With transition-state theory on optB88-vdW//r2SCAN+rVV10, we obtain for the reaction MoF6 → MoF5(Cl)* + F* (in which the surface's Si-Cl bond parts, with what it took from the surface in brackets) on β-Si3N4(0001) with Cl and NH coverages of 6.0 and 6.0 nm⁻² (lateral cell area 1.50 nm², under 10 Pa of gas) (remark: r2SCAN+rVV10 missed its lab check on sticking probabilities; a product has no bond to the surface, and might desorb) a log10 of the reverse rate constant in s⁻¹ (250 °C) of -10.0. With transition-state theory on rev-vdW-DF2//r2SCAN+rVV10, we obtain for the reaction Si-H* + MoCl5 → Si-Cl* + MoHCl4 at a full inhibitor layer of (dimethylamino)trimethylsilane (bound by SiMe3(NMe2) + H* → SiC3H9* + C2H7N; 3.4 per nm²), less one molecule per cell, on Si(100)-2×1 fully covered by H–Si–Si–OH dimers with the same orientation along the row (lateral cell area 1.18 nm², under 10 Pa of gas) (remark: not checked against measurements; an unconfirmed saddle; with estimated vibrations) a log10 of the reverse rate constant in s⁻¹ (400 °C) of 4.4 and a log10 of the reaction probability per collision (400 °C) of -8.1. With transition-state theory on rev-vdW-DF2//r2SCAN+rVV10, we obtain for the reaction C2H6ClSi* → CH3* + CH3ClSi* at a full inhibitor layer of dichlorodimethylsilane (bound by SiMe2Cl2 → SiC2H6Cl* + Cl*; 1.7 per nm²) on TiN (100), bare (slab cell with a surface area of 1.78 nm²) (remark: r2SCAN+rVV10 missed its lab check on layers' densities and losses; the products may lie far above their lowest places; with estimated vibrations) a log10 of the reverse rate constant in s⁻¹ (250 °C) of 9.4. Calculations on the reaction Ru(EtCp)2 → C14H17Ru* + H* (by C-H scission; Ru(EtCp)2 = bis(ethylcyclopentadienyl)ruthenium) at a full inhibitor layer of (dimethylamino)trimethylsilane (bound by SiMe3(NMe2) → SiC5H14N* + ½ H2; 2.2 per nm²), less one molecule per cell, on clean Ru(10-10) (lateral cell area 0.92 nm², under 10 Pa of gas) with transition-state theory on r2SCAN+rVV10 (remark: not checked against measurements; r2SCAN+rVV10's magnetism here may be an artefact; with estimated vibrations) yield a log10 of the reverse rate constant in s⁻¹ (250 °C) of 2.4 and a log10 of the reaction probability per collision (250 °C) of 0.0. With transition-state theory on r2SCAN+rVV10, we obtain for the reaction HfCp(NMe2)3 → Hf(C5H5)(NMe2)2* + NMe2* (HfCp(NMe2)3 = (cyclopentadienyl)tris(dimethylamido)hafnium) on clean Cu(100) (lateral cell area 1.01 nm², under 10 Pa of gas) (remark: this method missed its lab check on sticking probabilities; crowded by its periodic images) a log10 of the reverse rate constant in s⁻¹ (250 °C) of 2.5. With transition-state theory on optB88-vdW//r2SCAN+rVV10, we obtain for the reaction Hf(NEtMe)4 → HfC12H32N4(H)* (in which the surface's O-H bond parts, with what it took from the surface in brackets; Hf(NEtMe)4 = tetrakis(ethylmethylamido)hafnium) at a full inhibitor layer of (dimethylamino)trimethylsilane (bound by SiMe3(NMe2) + H* → SiC3H9* + C2H7N; 2.5 per nm²) on amorphous HfO2 with 6.7 OH per 100 Å² of surface (lateral cell area 1.19 nm², under 10 Pa of gas) (remark: not checked against measurements; a product has no bond to the surface, and might desorb; an unconfirmed saddle; one patch of a glass that a learned potential made; with estimated vibrations) a log10 of the reverse rate constant in s⁻¹ (250 °C) of 12.1. Calculations on the reaction RuCp2 → C10H9Ru* + H* (by C-H scission; RuCp2 = bis(cyclopentadienyl)ruthenium) on clean Co(0001) (lateral cell area 0.84 nm², under 10 Pa of gas) with transition-state theory on optB88-vdW//r2SCAN+rVV10 (remark: r2SCAN+rVV10 missed its lab check on sticking probabilities; a higher saddle may lie on the way; with estimated vibrations) yield a log10 of the reverse rate constant in s⁻¹ (250 °C) of 5.8 and a log10 of the reaction probability per collision (250 °C) of 0.0. Calculations on the reaction O-H* + Cu(hfac)2 → O-Cu(hfac)* + Hhfac (Cu(hfac)2 = bis(hexafluoroacetylacetonato)copper) at a full inhibitor layer of (dimethylamino)trimethylsilane (bound by SiMe3(NMe2) + H* → SiC3H9* + C2H7N; 2.8 per nm²) on amorphous SiO2 with 4.1 OH per 100 Å² of surface (lateral cell area 1.45 nm², under 10 Pa of gas) with transition-state theory on optB88-vdW//r2SCAN+rVV10 (remark: not checked against measurements; one patch of a glass that a learned potential made; the slab has a lower form; with estimated vibrations) yield a log10 of the reverse rate constant in s⁻¹ (250 °C) of 11.4 and a log10 of the reaction probability per collision (250 °C) of -16.4. Calculations on the reaction C3H7O* + H2 → iPrOH + H* at a full inhibitor layer of isopropanol (bound by iPrOH → C3H7O* + ½ H2; 4.0 per nm²) on clean W(110) (lateral cell area 1.48 nm², under 10 Pa of gas) with transition-state theory on rev-vdW-DF2//r2SCAN+rVV10 (remark: r2SCAN+rVV10 missed its lab check on layers' densities and losses; a barrierless path may exist; a higher saddle may lie on the way) yield a log10 of the reverse rate constant in s⁻¹ (250 °C) of 12.7 and a log10 of the reaction probability per collision (250 °C) of -6.2. With transition-state theory on r2SCAN+rVV10, we obtain for the reaction C5H7O2* + H2O → Hacac + OH* at a full inhibitor layer of acetylacetone (enol) (bound by Hacac → C5H7O2* + ½ H2; 2.4 per nm²) on clean Pt(111) (lateral cell area 1.67 nm², under 10 Pa of gas) (remark: this method missed its lab check on layers' densities and losses; a higher saddle may lie on the way; other bonds change too) a log10 of the reverse rate constant in s⁻¹ (250 °C) of 5.2. With transition-state theory on r2SCAN+rVV10, we obtain for the reaction MoCl5 → MoCl4* + Cl* at a full inhibitor layer of pyridine (bound by pyridine → C5H4N* + ½ H2; 5.2 per nm²) on bare cubic TaN(100), distorted (1.54 nm² cell, gas at 10 Pa) (remark: not checked against measurements; a product has no bond to the surface, and might desorb; each molecule is taken to wait as the bound ion; from a constrained structure, not a true saddle; its electronic state is in doubt; the ideal slab's distortion is peculiar to this cell; the reference layer relaxed to a lower form; with estimated vibrations) a log10 of the reverse rate constant in s⁻¹ (400 °C) of 12.1. With transition-state theory on optB88-vdW//r2SCAN+rVV10, we obtain for the reaction C8H20NSi* → CH2* + C7H18NSi* at a full inhibitor layer of butyl(dimethylamino)dimethylsilane (bound by SiMe2(nBu)(NMe2) → SiC8H20N* + ½ H2; 2.0 per nm²) on clean Mo(110) (slab cell with a surface area of 1.54 nm²) (remark: r2SCAN+rVV10 missed its lab check on layers' densities and losses; an unconfirmed saddle; the products may lie far above their lowest places; with estimated vibrations) a log10 of the reverse rate constant in s⁻¹ (250 °C) of 8.4. Calculations on the reaction C4H9S* → C4H9* + S* at a full inhibitor layer of butanethiol (bound by BuSH → C4H9S* + ½ H2; 6.5 per nm²) on NiAl (110), bare (slab cell with a surface area of 0.92 nm²) with transition-state theory on rev-vdW-DF2//r2SCAN+rVV10 (remark: r2SCAN+rVV10 missed its lab check on layers' densities and losses; the products may lie far above their lowest places; with estimated vibrations) yield a log10 of the reverse rate constant in s⁻¹ (250 °C) of 9.6. Calculations on the reaction [C2H3O2]* + HfCl4 → Cl* + [C2H3O2]HfCl3* at a full inhibitor layer of acetic acid (bound by AcOH + OH* → C2H3O2* + H2O; 4.5 per nm²), less one molecule per cell, on hydroxylated monoclinic ZrO2 (-111) surface with a bridging OH density of 4.5 nm⁻² (lateral cell area 1.33 nm², under 10 Pa of gas) with transition-state theory on r2SCAN+rVV10 (remark: not checked against measurements; a higher saddle may lie on the way; an unconfirmed saddle; in the adsorbed product the ligand only bridges to the surface; with estimated vibrations) yield a log10 of the reverse rate constant in s⁻¹ (250 °C) of 7.8.